Calculations on initially clean Ta(110) after adsorption of 1.1 O atoms per nm² (0.92 nm² slab cell) with r2SCAN+rVV10 yield a number of broken back bonds in the cell of 0. With LAK on r2SCAN geometries, we obtain for a Zn atom (neighbours O at 1.83, 1.89 and 1.94 Å; nearest metal Zn at 2.65 Å; 2.32 Å from the defect) at an O vacancy (charge +2; the missing O was bonded to 2 In and 2 Zn; nearest metals Zn at 2.3 Å, Zn at 2.4 Å, In at 2.4 Å, In at 2.7 Å and Zn at 2.9 Å) in In-Zn-O in the amorphous phase (In:Zn at. ratio 1:5) (remark: such values missed their lab check; a learned potential made the glass) a quadrupole coupling C_Q of ⁶⁷Zn of 54.8 MHz and a field-gradient asymmetry η of 0.46. With r2SCAN+rVV10, we obtain for a regular Al-O bond near the interface of amorphous Al2O3 on monolayer MoS2 (2.1 Å into the amorphous Al2O3 from interface 1, total charge 0, reaction: among the atoms of Al-O + HF, a step that breaks Al-O, Al-O, Al-O and O-H and forms Al-O, Al-O and O-H) (remark: one path at one site in one model; a more direct path may be much lower; may include a change elsewhere in the stack; not checked against measurements) an energy of the transition state relative to the neutral site alone and HF in the gas of 0.39 eV. Calculations on a Ga atom (with a share of the trapped electrons; neighbours O at 1.87, 1.91 and 1.92 Å; nearest metal Zn at 2.49 Å; 1.89 Å from the defect) at an O vacancy holding one H (charge -1; as H on metal; the missing O was bonded to 1 Ga and 2 Zn; nearest metals Zn at 1.2 Å, Zn at 1.8 Å, Ga at 1.9 Å, Zn at 3.3 Å and Ga at 3.8 Å) in InGaZnO₄ (amorphous, low density, 5.53 g/cm³) with r²SCAN (remark: not checked against measurements; a learned potential made the glass; it may ionize in a larger cell; metals trap two of the electrons, and in HSE06 such forms are almost never as stable as charge +1; without the cell's charged background, about 0.2 eV higher per unit of positive charge; with the core hole its sign may differ) yield an initial-state Ga 1s binding-energy shift (relative to its element's mean in the defect-free film) of -0.66 eV and an initial-state Ga 1s binding-energy shift (relative to the same atom without the defect) of 0.01 eV. Calculations on the reaction W-O + HBr → W-Br + H-O of one molecule with one W-O bond in amorphous WO3 (at one 1.91 Å bond picked as typical, with the attacked W bonded to 5 O, and the leaving O to 2 W at an angle of 108° to the bond, in the product) with r2SCAN+rVV10 (remark: a learned potential made the glass; its cells are open ones, with large voids; the attacked bond doesn't fully break) yield a distance from the attacked W to the leaving O of 2.15 Å, a distance from the attacked W to the molecule's Br of 2.57 Å, a distance from the molecule's Br to the transferred H of 2.60 Å and a distance from the leaving O to the transferred H of 0.98 Å. Calculations on the reaction S-H* + TiCl4 → S-TiCl3* + HCl (first ligand exchange) on zinc-blende ZnS(110) with 1 ML H₂S relative to surface Zn, 1/3 ML of it dissociated into SH and H (in-plane supercell area 1.22 nm²) with ωB97M-V//r2SCAN+rVV10 (remark: r2SCAN+rVV10 missed its lab check on barriers; the reference surface relaxed to a lower form) yield an activation barrier (from the adsorbed state) of 0.87 eV, a transition-state energy (relative to the separated reactants) of 0.17 eV, a reverse barrier (from the adsorbed products) of 0.50 eV and an overall barrier (largest rise from any state to a later one, desorption included) of 0.87 eV. Calculations on the band of the antisymmetric C-H stretch of CH2 bonded to C and Zn (mixed with the antisymmetric C-H stretch of CH3 bonded to C; one mode per cell) at the reacting site after the step ZnEt2 → ZnEt* + Et* on bare Rh(111) (1.0 nm² cell) with rev-vdW-DF2 (remark: such values missed their lab check in r2SCAN+rVV10; the product may have lower forms) yield a harmonic wavenumber of 2999 cm-1. Calculations on gaseous Mg(SiMe3)Cl (name: chloro(trimethylsilyl)magnesium) with ωB97X-D3(BJ) yield a zero-point energy of 3.085 eV.